GGA-PBEsol run on Pt₃Sr in C2/m, Au on the Pt site (site 2 of 3), 1 in 27 finished: near-Fermi-level density of states (DOS, window half-width ≈ 0.4 eV) = 0.570 states/eV per atom